When wz-GaN with a cation-site Lu concentration of 33.3% ((0001) film, +2% epitaxial strain, one Ga32Lu16N48 SQS supercell, single-domain state) is calculated with r²SCAN+rVV10, the clamped-ion piezoelectric coefficient e33 is -0.67 C/m2, the internal-relaxation part of the piezoelectric stress coefficient e33 is 2.98 C/m2 and the clamped-ion component C33 of the elastic tensor is 337 GPa.

When a Fe interstitial defect in AlSb (aluminum antimonide) (F-43m) (1×10^20 uncharged defects per cm³, each with 2 unpaired electrons) is calculated with PBEsol (partly with r²SCAN force constants) + T-matrix and Boltzmann transport (remark: the same calculation in r2SCAN missed its lab check; leaves out scattering by the defect's spin or reorientation), the lattice thermal conductivity κL at 300 K for a boundary mean free path of 20 nm is 4.09 W m-1 K-1, the lattice thermal conductivity κL at 300 K for a boundary mean free path of 100 nm is 8.32 W m-1 K-1 and the lattice thermal conductivity κL at 300 K for a boundary mean free path of 1000 nm is 15.3 W m-1 K-1.

We ran RPBE on r²SCAN+rVV10 geometries on a w-Al0.67Sc0.33N(0001) capacitor (Pt(111) electrodes, shorted, V = 0) (8 cation planes thick, ordered alloy with zigzag chains of the rarer cation, fcc Pt strained to fit the film, abrupt single-domain model, with 1 N removed and 1 O added for each outermost cation at its top interface, polarized away from the top interface) (remark: the same calculation in HSE06 missed its lab check) and found that its EC − EF at the interface that the polarisation points away from is 1.62 eV, its electron Schottky barrier height with polarization pointing toward the interface is 1.97 eV, its φBp at the interface where P points from the electrode into the film is 1.42 eV and its hole barrier height for polarization directed toward the interface is 1.07 eV.

We ran HSE06 on a Si interstitial in β-silicon carbide (spin state with total moment 1 μB for defect charge +3 and 2 μB for defect charge +2) (remark: the spin is unsure; depends on the cell's size; such values missed their lab check) and found that its energy released on relaxing charge state +3 from the equilibrium geometry of charge state +2 to its own is 0.13 eV, its Huang–Rhys factor for lattice relaxation after the charge-state change +2 → +3, evaluated in charge state +3 is 1.5, its ħΩ (charge +3, +3/+2 configuration coordinate) is 62 meV, its energy released on relaxing charge state +2 from the equilibrium geometry of charge state +3 to its own is 0.12 eV, its Huang–Rhys factor for lattice relaxation after the charge-state change +3 → +2, evaluated in charge state +2 is 1.4 and its ħΩ (charge +2, +3/+2 configuration coordinate) is 56 meV.

We ran r2SCAN on a Zn atom (bonded to 4 O; 3.27 Å from the defect) at an O vacancy holding one H (charge +1; as H on metal; the missing O was bonded to 3 In; nearest metals In at 1.9 Å, In at 2.3 Å, In at 2.6 Å, Zn at 3.3 Å and Zn at 3.3 Å) in amorphous In-Zn oxide (In:Zn = 1:1) (remark: such values missed their lab check; a learned potential made the glass; includes a lasting rearrangement of the glass) and found that its ⁶⁷Zn NMR quadrupolar coupling parameter C_Q is 29.9 MHz and its asymmetry parameter of the nuclear quadrupole interaction is 0.57.

We ran HSE06 on a Zr-on-Sc substitution in bixbyite scandium oxide (Sc site, CN = 6 (O), d_avg = 2.12 Å, M = 0 μB (q = +1), 1 μB (q = 0)) (remark: one charge is never the lowest (negative U); such energies were too low in their lab check) and found that its vertical excitation energy from the defect level to the CBM, initial charge state 0 is 1.82 eV and its vertical photoluminescence energy for hole capture at charge 0 is 3.89 eV.

When the band of the bend of OH bonded to In (mixed with the torsion of OH bonded to Si; Si-O stretch of OH bonded to In and Si; 2 modes per cell) at the reacting site before the step In-O-H* + HfCl4 → In-O-HfCl3* + HCl (earlier: InMe3 binds at O-H and loses Me as CH4, then H2O replaces the grafted group's Me with OH, releasing CH4 (twice)) on α-cristobalite SiO2(101) with 4.9 single silanols per nm² (1.6 nm² cell) is calculated with r²SCAN+rVV10 (remark: such values missed their lab check in r2SCAN+rVV10), the ω_harm (lowest mode of the band) is 845 cm^-1, the harmonic frequency ω of the band's highest-frequency mode is 877 cm^-1, the harmonic IR band position for out-of-plane polarization is 846 cm^-1 and the harmonic wavenumber for an electric field parallel to the surface is 869 cm^-1.

When interstitial hydrogen in amorphous indium magnesium oxide (In:Mg = 5:1) (defect charge -1, OH group bound through O to two Mg (1.97, 2.49 Å) and one In (2.19 Å), next-nearest O at 1.5 Å from H) is calculated with r2SCAN (remark: a learned potential made the glass; this method's wavenumbers just missed their lab check), the calculated harmonic O-H stretch frequency is 2632 cm^-1, the d(O–H) is 1.019 Å and the net atomic charge of H from Bader analysis is 0.60 e.

When an ordered monolayer of the carboxylic acid C11H5F17O2 (R-COOH → RCOO* + H*, R = 1H,1H,2H,2H-perfluorodecyl, H* on a surface anion) on uncoated MgO(100) substrate (3.25 molecules/nm², 2 per cell) is calculated with rev-vdW-DF2 (remark: this kind of calculation missed its lab check; such changes were mostly too negative), the vacuum level shift ΔE_vac on coating, excluding band bending is 2.40 eV.

When ScN (scandium nitride) (Fm-3m) (shear plane (111), shear direction [11-2], remaining stresses zero) is calculated with RPBE, the true stress in shear at 1.4% strain is 1.92 GPa, the true stress in shear at 3.5% strain is 4.86 GPa and the true stress in shear at 7% strain is 9.78 GPa.

When a C atom (in C11H24HfN3, which has no bond to the surface; bonded to H, 2 C and Hf; one of 5 alike) of reacted HfCp(NMe2)3 (turned into C11H24HfN3 (with H from the slab, with no bond to the surface)) on TiN(111), with a full layer of O in the places of the next N, and H on one O in three (coverage 0.62 per nm²) is calculated with r²SCAN+rVV10 (remark: an idealized termination; other products may be lower), the carbon–hydrogen bond length is 1.08 Å, the bond length d(C-C) is 1.42 Å, the carbon–hafnium bond length is 2.48 Å and the vertical position with respect to the top non-H surface atom prior to adsorption is 4.0 Å.

When a Ba-on-Zn substitution in MgZnSe2 (P-4m2) (ordered phase of the alloy) is calculated with r²SCAN+rVV10, the N_unpaired (q = +1) is 1 and the N_unpaired (q = 0) is 0.0.

We ran rev-vdW-DF2 on the reaction MoI4* → MoI3* + I* on Si-terminated tetragonal MoSi2(112) precovered with 19.4 Mo per nm² (1.24 nm² cell) (remark: this method missed its lab check on clean surfaces' barriers; the surface itself rearranges; the layer rearranges into a lower form than its reference; an adsorbed state may be short-lived; it may split as it lands; the barrier may be too high, as the path starts above the reactants' lowest state; only an estimate, as no saddle converged; further bonds break past the saddle) and found that its forward activation barrier from the adsorbed reactant is 0.48 eV.

We ran PBEsol on the band of the C-H stretch of CH2 bonded to C and two Ru (the higher in wavenumber of 2 such; 2 modes per cell) at the reacting site after the step Et* → CH2=CH2* + H* (earlier: Et is adsorbed alone) on clean Ru(0001) surface (1.0 nm² surface cell) (remark: such values missed their lab check in r2SCAN+rVV10; the product may have lower forms) and found that its intensity-weighted band centre (harmonic) is 3044 cm^-1.

We ran RPBE//r²SCAN+rVV10 on the SrO-terminated (001) face of tetragonal SrTiO3, bare to begin with, after each of 7.4 O per nm² is replaced by 2 F (1.21 nm² supercell) (remark: a rebuilt layer, which a real surface needn't reach) and found that its shift of the vacuum level from the unmodified surface, relative to the potential deep in the slab is 2.75 eV.

We ran DD-PBE0 on H_i in low-density a-InGaZnO4 (ρ = 4.75 g/cm³) (EF at CBM, ½H2 as reference state, 168-atom structure no. 8) (remark: a learned potential made the glass; the activation energy is too high, to judge by measurements) and found that its E_f + Em (lowest formation energy, long-range migration barrier), q = +1 is 1.08 eV.

We ran harmonic transition-state theory on RPBE//rev-vdW-DF2 on the reaction Ni(iPr-amd)2* + H* → Ni(iPr-amd)* + HiPr-amd* on Ni/Si-terminated NiSi(010) (axes b < a < c) (HiPr-amd: N,N'-diisopropylacetamidine, iPr-amd: N,N'-diisopropylacetamidinate) (remark: the barrier may be far too high, as the path may not begin at the reactant's lowest pose; may include a sideways shift of the top layer, which this method favours; only an estimate, as no saddle converged) and found that its log10 of the backward rate constant in site⁻¹ s⁻¹ at 300 °C and unit coverages is -25.8.

We ran r2SCAN on an O atom (bonded to 1 In, 1 Ga and 2 Zn; 3.28 Å from the defect) at interstitial H (charge -1; as H on metal; nearest metals Zn at 1.6 Å, Zn at 1.8 Å, In at 2.6 Å, Ga at 3.1 Å and Ga at 3.4 Å) in In-Ga-Zn oxide (amorphous, 2:3:1 metal atomic ratio) (remark: not checked against measurements; a learned potential made the glass; usually not the lowest form at this charge; includes a lasting rearrangement of the glass; without the cell's charged background, about 0.2 eV higher per unit of positive charge; with the core hole its sign may differ) and found that its O 1s XPS binding energy shift (initial-state approximation) referenced to the mean of all O sites in the defect-free film is 0.16 eV and its initial-state O 1s core-level binding energy shift relative to the same atom in the defect-free structure is -0.06 eV.

When the aqueous cleavage of the Si-O bond of Si(SiH3)3-OH (a cluster model of silicon) by OH⁻ (3 further explicit waters, etchant at 1 mol/L, associative path) is calculated with PBE0-D3(BJ)/SMD//B3LYP-D4 (remark: this method missed its lab check), the Gibbs free energy of activation ΔG‡ at 25 °C for the greatest climb from the reactants or any previously reached minimum is 60.7 kJ mol⁻¹ and the log₁₀(k_TST/s⁻¹) per bond (25 °C, [etchant] = 1 M) is 2.2.

When a Cr interstitial defect in α-beryllium oxide is calculated with r²SCAN with HSE06 band edges (remark: a lower state may be missing; less sure for a partly filled d or f shell; a charge may not be stable; an unsure finite-size correction; the carriers may be the host's own; the host's gap may be too narrow), the trap level Et − Ev (4+/3+) is 0.25 eV and the trap depth Ec − Et (4+/3+) is 9.31 eV.

We ran r2SCAN on an Y-on-Al substitution in RhAl (rhodium aluminide) (Pm-3m) (remark: not checked against measurements) and found that its dissolution energy of Y with elemental bulk Y and Al as reference states is 1.67 eV.

We ran LAK on r²SCAN geometries on Si:O (Fd-3m, 3.12 at.% substitutional, N_O = 1.5×10²¹ cm⁻³) (neutral dopants in a periodic supercell, undoped r2SCAN lattice parameters, C2v site symmetry, without SOC) (remark: not checked against measurements; the host is distorted throughout the cell; other states lie between the host-like edges) and found that its calculated energy gap change due to doping, between the band edges of host character is 0.141 eV.

When Si-Br scission by OH⁻ (aq., Si(SiH3)3-Br cluster for post-halogen-etch Si) (no additional explicit H2O molecules, 1 mol/L etchant, direct route without an adduct) is calculated with ωB97M-V/C-PCM//B3LYP-D4 (remark: this method missed its lab check; rough, as its top isn't a saddle; with so few waters the barrier may be far off), the Gibbs free energy of activation ΔG‡ at 25 °C for the greatest climb from the reactants or any previously reached minimum is 21.5 kJ mol⁻¹ and the log₁₀(k_TST/s⁻¹) per bond (25 °C, [etchant] = 1 M) is 9.0.

When the NH3-assisted oxidation by H2O2 in water of the Ge-Si bond in a Ge(SiH3)2(OH)-SiH3 cluster representing SiGe (3 additional explicit water molecules, 1 M preassociated etchant, stepwise oxidation) is calculated with r²SCAN-D4/SMD//B3LYP-D4 (remark: this method missed its lab check; ωB97M-V's barriers for Ge and SiGe are far above those from measured etch rates), the Gibbs free energy of activation ΔG‡ at 25 °C for the greatest climb from the reactants or any previously reached minimum is 37.7 kJ mol⁻¹ and the log10 of the per-bond transition state theory rate in s⁻¹ at 25 °C with 1 M preformed etchant complex is 6.2.